Relaxed structures from a DFT study of SiCH3 adsorbed on Si-terminated IrSi(011) (axes b < a < c) precovered with 12.7 Si per nm²

They can include metastable forms and reference structures, such as a clean host or a free molecule. Learned potentials proposed many of the starting structures, and made any amorphous part.

A slab (CH3Ir48Si69), relaxed in rev-vdW-DF2 with the first 48 atoms held:
121
Lattice="13.176 0 0 -5.5698 11.9409 0 0 0 27.5" pbc="T T F"
Si 6.923 2.416 6
Si -0.296 2.818 6
Si 2.237 5.401 6
Si 8.194 5.803 6
Si -2.449 8.386 6
Si 3.507 8.788 6
Si 6.04 11.371 6
Si -1.179 11.774 6
Ir 0.398 0.6 6.788
Ir 4.62 2.107 6.788
Ir 8.888 3.585 6.788
Ir -0.066 5.092 6.788
Ir 4.201 6.571 6.788
Ir 8.423 8.078 6.788
Ir -0.485 9.556 6.788
Ir 3.737 11.063 6.788
Ir 6.696 0.194 7.05
Ir 10.963 1.672 7.05
Ir 2.009 3.179 7.05
Ir 6.277 4.657 7.05
Ir -2.677 6.164 7.05
Ir 1.59 7.643 7.05
Ir 5.812 9.15 7.05
Ir -3.096 10.628 7.05
Si 2.703 0.961 7.837
Si 8.66 1.364 7.837
Si 11.193 3.947 7.837
Si 3.973 4.349 7.837
Si 6.506 6.932 7.837
Si -0.713 7.334 7.837
Si 1.82 9.917 7.837
Si 7.777 10.319 7.837
Si 12.434 0.724 8.916
Si 5.215 1.126 8.916
Si 7.747 3.709 8.916
Si 0.528 4.111 8.916
Si 3.061 6.694 8.916
Si 9.018 7.096 8.916
Si -1.625 9.68 8.916
Si 4.331 10.082 8.916
Ir 10.131 0.415 9.704
Ir 1.222 1.894 9.704
Ir 5.444 3.401 9.704
Ir 9.712 4.879 9.704
Ir 0.758 6.386 9.704
Ir 5.025 7.864 9.704
Ir -3.929 9.371 9.704
Ir 0.339 10.849 9.704
Ir 2.838 4.483 9.939
Ir 3.317 0.02 10.009
Ir 7.527 1.506 9.971
Ir -1.364 2.989 10.007
Ir 7.102 5.968 9.985
Ir -1.839 7.508 9.96
Ir 2.43 8.954 10
Ir 6.667 10.483 9.97
Si 9.527 2.651 10.68
Si -1.202 5.314 10.681
Si 7.331 8.244 10.72
Si 0.157 8.619 10.736
Si -4.515 11.603 10.74
Si 3.488 2.308 10.792
Si 4.846 5.575 10.829
Si 2.631 11.233 10.752
Si 0.132 2.015 11.829
Si 6.007 2.482 11.847
Si 8.582 4.999 11.83
Si 1.417 5.436 11.797
Si 3.884 7.931 11.821
Si -0.851 10.986 11.834
Si 5.136 11.417 11.825
Si -3.358 8.436 11.854
Ir 5.835 9.168 12.517
Ir 6.69 0.18 12.599
Ir -2.638 6.184 12.606
Ir 8.273 2.651 12.68
Ir 2.075 3.276 12.709
Ir -0.631 4.14 12.692
Ir 10.961 1.723 12.76
Ir 6.375 4.738 12.84
Ir 1.621 7.69 12.781
Ir -1.082 8.684 12.805
Ir -3.108 10.722 12.772
Ir 7.399 11.69 12.789
Ir 4.08 1.268 12.878
Ir 3.707 5.749 12.938
Ir 7.897 7.232 12.86
Ir 3.231 10.204 12.913
Si -0.308 6.392 13.484
Si 10.262 3.972 13.613
Si 8.169 9.512 13.607
Si 0.83 9.966 13.562
Si 9.078 0.522 13.659
Si 1.705 1.078 13.708
Si 4.581 3.496 13.744
Si 5.563 6.975 13.745
Si 12.108 1.028 14.701
Si 4.77 9.18 14.68
Si 8.174 3.904 14.783
Si 5.936 0.369 14.899
Si 0.289 3.85 14.889
Si 2.554 4.556 14.865
Si -2.203 7.075 14.923
Si 1.749 6.76 15.064
Si 2.477 8.956 15.094
Si 8.655 7.461 15.204
Si -1.187 9.198 15.22
Si 6.483 10.649 15.159
Si -2.935 10.725 15.237
Si 7.871 1.64 15.323
Si 3.673 0.903 15.417
Si 6.94 5.857 15.39
Si 0.743 1.779 15.998
Si 3.998 3.156 16.032
Si -0.331 5.965 15.972
Si 0.729 10.221 16.12
Si 8.35 9.624 16.186
C 4.763 3.64 17.682
H 4.983 4.716 17.697
H 5.696 3.083 17.853
H 4.057 3.408 18.494

A slab (CH3Ir48Si69), relaxed in rev-vdW-DF2 with the first 48 atoms held:
121
Lattice="13.176 0 0 -5.5698 11.9409 0 0 0 27.5" pbc="T T F"
Si 6.923 2.416 6
Si -0.296 2.818 6
Si 2.237 5.401 6
Si 8.194 5.803 6
Si -2.449 8.386 6
Si 3.507 8.788 6
Si 6.04 11.371 6
Si -1.179 11.774 6
Ir 0.398 0.6 6.788
Ir 4.62 2.107 6.788
Ir 8.888 3.585 6.788
Ir -0.066 5.092 6.788
Ir 4.201 6.571 6.788
Ir 8.423 8.078 6.788
Ir -0.485 9.556 6.788
Ir 3.737 11.063 6.788
Ir 6.696 0.194 7.05
Ir 10.963 1.672 7.05
Ir 2.009 3.179 7.05
Ir 6.277 4.657 7.05
Ir -2.677 6.164 7.05
Ir 1.59 7.643 7.05
Ir 5.812 9.15 7.05
Ir -3.096 10.628 7.05
Si 2.703 0.961 7.837
Si 8.66 1.364 7.837
Si 11.193 3.947 7.837
Si 3.973 4.349 7.837
Si 6.506 6.932 7.837
Si -0.713 7.334 7.837
Si 1.82 9.917 7.837
Si 7.777 10.319 7.837
Si 12.434 0.724 8.916
Si 5.215 1.126 8.916
Si 7.747 3.709 8.916
Si 0.528 4.111 8.916
Si 3.061 6.694 8.916
Si 9.018 7.096 8.916
Si -1.625 9.68 8.916
Si 4.331 10.082 8.916
Ir 10.131 0.415 9.704
Ir 1.222 1.894 9.704
Ir 5.444 3.401 9.704
Ir 9.712 4.879 9.704
Ir 0.758 6.386 9.704
Ir 5.025 7.864 9.704
Ir -3.929 9.371 9.704
Ir 0.339 10.849 9.704
Ir 7.545 1.538 9.99
Ir -1.37 2.985 10.043
Ir 2.861 4.475 9.989
Ir 7.122 5.976 9.995
Ir -1.838 7.505 10.005
Ir 2.441 8.976 9.974
Ir 6.657 10.475 9.997
Ir -2.274 11.931 9.955
Si -1.223 5.293 10.717
Si 7.309 8.257 10.711
Si 0.167 8.639 10.678
Si 2.634 11.264 10.702
Si -4.521 11.603 10.728
Si 3.546 2.233 10.832
Si 9.53 2.657 10.759
Si 4.846 5.622 10.77
Si 0.097 2.018 11.836
Si 1.404 5.407 11.777
Si 3.912 7.974 11.793
Si -3.366 8.433 11.841
Si -0.861 11.047 11.797
Si 5.15 11.459 11.824
Si 6.062 2.505 11.88
Si 8.623 4.997 11.87
Ir 6.696 0.219 12.54
Ir 1.637 7.806 12.639
Ir 2.051 3.188 12.687
Ir 6.31 4.779 12.741
Ir -1.086 8.754 12.727
Ir 5.793 9.166 12.671
Ir -3.099 10.714 12.735
Ir 8.342 2.715 12.832
Ir -0.58 4.246 12.777
Ir -2.634 6.229 12.78
Ir 7.871 7.22 12.826
Ir 3.206 10.256 12.84
Ir 7.408 11.635 12.79
Ir 11.055 1.743 12.885
Ir 3.596 5.74 12.885
Ir 4.151 1.301 13.126
Si -0.295 6.577 13.284
Si 0.816 10.014 13.523
Si 8.172 9.47 13.62
Si 9.13 0.506 13.66
Si 1.725 0.999 13.659
Si 4.469 3.583 13.677
Si 10.336 3.946 13.659
Si 5.503 7.01 13.703
Si 1.945 6.511 14.694
Si 4.601 9.489 14.692
Si 5.777 0.384 14.8
Si 12.333 1.009 14.765
Si 7.215 5.317 14.968
Si 2.368 8.819 15.038
Si 1.621 3.496 15.083
Si -0.187 5.105 15.137
Si 8.696 7.183 15.13
Si 7.816 1.493 15.231
Si -2.097 6.707 15.21
Si -1.157 8.863 15.234
Si -2.944 10.319 15.157
Si 6.559 10.634 15.219
Si 8.732 3.601 15.311
Si 3.583 4.838 15.436
Si 3.308 0.574 15.532
Si 5.376 6.294 16.012
Si 0.636 10.156 16.073
Si 1.122 1.494 16.194
Si 8.35 9.346 16.19
C 5.418 7.162 17.682
H 6.26 7.868 17.737
H 4.48 7.712 17.849
H 5.532 6.414 18.482

A slab (CH3Ir48Si69), relaxed in rev-vdW-DF2 with the first 48 atoms held:
121
Lattice="13.176 0 0 -5.5698 11.9409 0 0 0 27.5" pbc="T T F"
Si 6.923 2.416 6
Si -0.296 2.818 6
Si 2.237 5.401 6
Si 8.194 5.803 6
Si -2.449 8.386 6
Si 3.507 8.788 6
Si 6.04 11.371 6
Si -1.179 11.774 6
Ir 0.398 0.6 6.788
Ir 4.62 2.107 6.788
Ir 8.888 3.585 6.788
Ir -0.066 5.092 6.788
Ir 4.201 6.571 6.788
Ir 8.423 8.078 6.788
Ir -0.485 9.556 6.788
Ir 3.737 11.063 6.788
Ir 6.696 0.194 7.05
Ir 10.963 1.672 7.05
Ir 2.009 3.179 7.05
Ir 6.277 4.657 7.05
Ir -2.677 6.164 7.05
Ir 1.59 7.643 7.05
Ir 5.812 9.15 7.05
Ir -3.096 10.628 7.05
Si 2.703 0.961 7.837
Si 8.66 1.364 7.837
Si 11.193 3.947 7.837
Si 3.973 4.349 7.837
Si 6.506 6.932 7.837
Si -0.713 7.334 7.837
Si 1.82 9.917 7.837
Si 7.777 10.319 7.837
Si 12.434 0.724 8.916
Si 5.215 1.126 8.916
Si 7.747 3.709 8.916
Si 0.528 4.111 8.916
Si 3.061 6.694 8.916
Si 9.018 7.096 8.916
Si -1.625 9.68 8.916
Si 4.331 10.082 8.916
Ir 10.131 0.415 9.704
Ir 1.222 1.894 9.704
Ir 5.444 3.401 9.704
Ir 9.712 4.879 9.704
Ir 0.758 6.386 9.704
Ir 5.025 7.864 9.704
Ir -3.929 9.371 9.704
Ir 0.339 10.849 9.704
Ir 2.844 4.485 9.935
Ir 3.324 0.024 10.009
Ir 7.531 1.502 9.993
Ir -1.369 2.985 10.013
Ir 7.106 5.97 10.002
Ir -1.836 7.512 9.967
Ir 2.432 8.958 9.996
Ir 6.67 10.492 9.972
Si 9.53 2.649 10.699
Si -1.208 5.321 10.669
Si 7.326 8.251 10.728
Si 0.165 8.628 10.736
Si -4.515 11.605 10.737
Si 3.504 2.305 10.77
Si 4.845 5.59 10.816
Si 2.626 11.231 10.788
Si 0.123 2.014 11.836
Si 6.042 2.475 11.849
Si 8.594 5.004 11.843
Si 1.425 5.461 11.782
Si 3.912 7.984 11.822
Si -3.34 8.426 11.847
Si -0.807 11.004 11.847
Si 5.146 11.45 11.838
Ir 5.869 9.206 12.539
Ir -2.623 6.193 12.641
Ir 6.695 0.203 12.698
Ir 8.293 2.662 12.71
Ir 2.086 3.314 12.653
Ir -0.636 4.15 12.661
Ir -3.092 10.72 12.723
Ir 10.987 1.745 12.832
Ir 1.646 7.705 12.784
Ir -1.062 8.693 12.801
Ir 7.414 11.699 12.814
Ir 4.07 1.293 12.907
Ir 6.367 4.731 12.892
Ir 3.737 5.81 12.927
Ir 7.911 7.23 12.866
Ir 3.249 10.221 12.95
Si -0.283 6.403 13.474
Si 4.469 3.539 13.574
Si 10.279 3.989 13.643
Si 8.208 9.511 13.597
Si 0.843 9.963 13.594
Si 9.091 0.531 13.687
Si 1.736 1.066 13.651
Si 5.599 6.999 13.765
Si 4.79 9.111 14.707
Si 11.961 0.877 14.782
Si 0.377 3.886 14.757
Si 8.187 3.914 14.808
Si 2.747 4.426 14.936
Si 6.077 0.337 15.048
Si 1.889 6.673 15.009
Si -2.118 7.049 14.973
Si 2.497 8.906 15.103
Si 8.703 7.401 15.196
Si -1.165 9.189 15.232
Si 6.519 10.537 15.187
Si -2.89 10.739 15.183
Si 3.819 0.852 15.405
Si 7.98 1.651 15.41
Si 6.94 5.84 15.452
Si 0.738 1.796 15.754
Si -0.184 5.914 15.982
Si 8.447 9.586 16.177
Si 0.773 10.145 16.173
Si 2.795 2.643 16.548
C 3.205 3.092 18.327
H 4.229 3.492 18.379
H 2.509 3.857 18.699
H 3.138 2.204 18.971

A slab (CH3Ir48Si69), relaxed in rev-vdW-DF2 with the first 48 atoms held:
121
Lattice="13.176 0 0 -5.5698 11.9409 0 0 0 27.5" pbc="T T F"
Si 6.923 2.416 6
Si -0.296 2.818 6
Si 2.237 5.401 6
Si 8.194 5.803 6
Si -2.449 8.386 6
Si 3.507 8.788 6
Si 6.04 11.371 6
Si -1.179 11.774 6
Ir 0.398 0.6 6.788
Ir 4.62 2.107 6.788
Ir 8.888 3.585 6.788
Ir -0.066 5.092 6.788
Ir 4.201 6.571 6.788
Ir 8.423 8.078 6.788
Ir -0.485 9.556 6.788
Ir 3.737 11.063 6.788
Ir 6.696 0.194 7.05
Ir 10.963 1.672 7.05
Ir 2.009 3.179 7.05
Ir 6.277 4.657 7.05
Ir -2.677 6.164 7.05
Ir 1.59 7.643 7.05
Ir 5.812 9.15 7.05
Ir -3.096 10.628 7.05
Si 2.703 0.961 7.837
Si 8.66 1.364 7.837
Si 11.193 3.947 7.837
Si 3.973 4.349 7.837
Si 6.506 6.932 7.837
Si -0.713 7.334 7.837
Si 1.82 9.917 7.837
Si 7.777 10.319 7.837
Si 12.434 0.724 8.916
Si 5.215 1.126 8.916
Si 7.747 3.709 8.916
Si 0.528 4.111 8.916
Si 3.061 6.694 8.916
Si 9.018 7.096 8.916
Si -1.625 9.68 8.916
Si 4.331 10.082 8.916
Ir 10.131 0.415 9.704
Ir 1.222 1.894 9.704
Ir 5.444 3.401 9.704
Ir 9.712 4.879 9.704
Ir 0.758 6.386 9.704
Ir 5.025 7.864 9.704
Ir -3.929 9.371 9.704
Ir 0.339 10.849 9.704
Ir 2.868 4.499 9.948
Ir 2.44 8.97 9.947
Ir -2.274 11.928 9.937
Ir 7.529 1.516 9.973
Ir -1.38 2.992 10.045
Ir 7.116 5.972 10
Ir -1.842 7.487 9.974
Ir 6.654 10.488 9.989
Si 9.516 2.651 10.72
Si 7.293 8.26 10.73
Si 0.168 8.633 10.671
Si -4.54 11.617 10.715
Si 3.575 2.23 10.768
Si -1.202 5.282 10.758
Si 4.871 5.596 10.78
Si 2.634 11.237 10.754
Si 0.013 2.015 11.834
Si 1.372 5.405 11.782
Si 3.916 8.004 11.797
Si -3.392 8.351 11.822
Si -0.867 11.027 11.795
Si 5.975 2.539 11.898
Si 8.563 4.988 11.861
Si 5.119 11.473 11.853
Ir 2.045 3.147 12.412
Ir 6.667 0.208 12.567
Ir 1.611 7.797 12.612
Ir 5.834 9.223 12.638
Ir -3.147 10.686 12.618
Ir 8.239 2.672 12.717
Ir -2.626 6.171 12.681
Ir -1.123 8.717 12.689
Ir 3.567 5.757 12.826
Ir 7.87 7.202 12.837
Ir 7.385 11.7 12.807
Ir 10.964 1.78 12.9
Ir -0.557 4.245 12.917
Ir 6.254 4.758 12.883
Ir 3.213 10.255 12.929
Ir 4.131 1.324 13.079
Si -0.268 6.572 13.387
Si 0.788 9.988 13.503
Si 1.765 0.994 13.568
Si 8.167 9.476 13.585
Si 9.035 0.538 13.71
Si 10.241 3.979 13.714
Si 5.471 6.967 13.723
Si 4.281 3.632 13.799
Si 1.136 3.47 14.622
Si 4.602 9.058 14.734
Si 5.824 0.398 14.829
Si 11.92 0.808 14.822
Si 8.113 3.88 14.834
Si 2.135 6.337 14.82
Si 2.28 8.702 14.971
Si -2.214 6.827 15.056
Si 6.392 10.437 15.12
Si -2.983 10.492 15.09
Si 8.581 7.278 15.206
Si -1.256 8.973 15.175
Si 7.789 1.617 15.363
Si -0.21 5.384 15.438
Si 6.777 5.761 15.402
Si 3.46 0.683 15.469
Si 0.789 1.493 15.817
Si 3.115 4.203 15.821
Si 0.624 10.105 16.03
Si 8.326 9.477 16.137
Si 2.633 2.205 17.094
C 2.937 1.724 18.895
H 2.74 0.653 19.045
H 3.984 1.934 19.159
H 2.285 2.305 19.562

A slab (Ir48Si68), relaxed in rev-vdW-DF2 with the first 48 atoms held:
116
Lattice="13.176 0 0 -5.5698 11.9409 0 0 0 27.5" pbc="T T F"
Si 6.923 2.416 6
Si -0.296 2.818 6
Si 2.237 5.401 6
Si 8.194 5.803 6
Si -2.449 8.386 6
Si 3.507 8.788 6
Si 6.04 11.371 6
Si -1.179 11.774 6
Ir 0.398 0.6 6.788
Ir 4.62 2.107 6.788
Ir 8.888 3.585 6.788
Ir -0.066 5.092 6.788
Ir 4.201 6.571 6.788
Ir 8.423 8.078 6.788
Ir -0.485 9.556 6.788
Ir 3.737 11.063 6.788
Ir 6.696 0.194 7.05
Ir 10.963 1.672 7.05
Ir 2.009 3.179 7.05
Ir 6.277 4.657 7.05
Ir -2.677 6.164 7.05
Ir 1.59 7.643 7.05
Ir 5.812 9.15 7.05
Ir -3.096 10.628 7.05
Si 2.703 0.961 7.837
Si 8.66 1.364 7.837
Si 11.193 3.947 7.837
Si 3.973 4.349 7.837
Si 6.506 6.932 7.837
Si -0.713 7.334 7.837
Si 1.82 9.917 7.837
Si 7.777 10.319 7.837
Si 12.434 0.724 8.916
Si 5.215 1.126 8.916
Si 7.747 3.709 8.916
Si 0.528 4.111 8.916
Si 3.061 6.694 8.916
Si 9.018 7.096 8.916
Si -1.625 9.68 8.916
Si 4.331 10.082 8.916
Ir 10.131 0.415 9.704
Ir 1.222 1.894 9.704
Ir 5.444 3.401 9.704
Ir 9.712 4.879 9.704
Ir 0.758 6.386 9.704
Ir 5.025 7.864 9.704
Ir -3.929 9.371 9.704
Ir 0.339 10.849 9.704
Ir 3.304 0.004 9.95
Ir 7.537 1.523 9.972
Ir -1.37 2.992 10.016
Ir 2.857 4.48 9.961
Ir 7.112 5.983 10.019
Ir -1.834 7.492 9.981
Ir 2.442 8.976 9.965
Ir 6.663 10.496 9.986
Si 9.539 2.651 10.712
Si 7.304 8.271 10.735
Si 0.167 8.639 10.68
Si -4.516 11.623 10.718
Si 3.531 2.25 10.838
Si -1.192 5.27 10.783
Si 4.842 5.608 10.826
Si 2.641 11.244 10.765
Si 0.1 2.106 11.843
Si 1.424 5.449 11.8
Si 3.937 8.022 11.813
Si -3.372 8.421 11.836
Si -0.859 11.07 11.802
Si 6.02 2.539 11.864
Si 8.603 5.017 11.851
Si 5.139 11.509 11.857
Ir 6.689 0.242 12.564
Ir 1.641 7.833 12.645
Ir 5.854 9.251 12.61
Ir 8.277 2.686 12.708
Ir 2.108 3.256 12.67
Ir -2.613 6.208 12.681
Ir -1.103 8.752 12.716
Ir -3.112 10.733 12.682
Ir 7.418 11.714 12.763
Ir 11.017 1.805 12.902
Ir 6.329 4.782 12.88
Ir 3.652 5.83 12.929
Ir 7.899 7.24 12.852
Ir -0.533 4.291 12.998
Ir 3.235 10.296 12.959
Ir 4.141 1.337 13.159
Si -0.266 6.603 13.371
Si 0.799 10.037 13.513
Si 8.18 9.521 13.609
Si 9.092 0.58 13.725
Si 1.724 1.043 13.659
Si 4.468 3.617 13.712
Si 10.259 4.003 13.701
Si 5.544 7.038 13.757
Si 4.686 9.15 14.746
Si 5.77 0.467 14.813
Si 12.211 0.925 14.758
Si 0.949 3.52 14.839
Si 8.141 3.912 14.825
Si 1.971 6.668 14.806
Si -2.202 6.908 15.048
Si 2.354 8.965 15.064
Si 8.609 7.325 15.22
Si -1.251 9.056 15.185
Si -2.999 10.542 15.154
Si 6.452 10.553 15.165
Si 7.76 1.654 15.312
Si 3.048 4.564 15.29
Si 6.828 5.802 15.416
Si -0.202 5.573 15.54
Si 3.211 0.782 15.63
Si 0.9 1.586 16.119
Si 0.571 10.255 16.055
Si 8.33 9.5 16.169
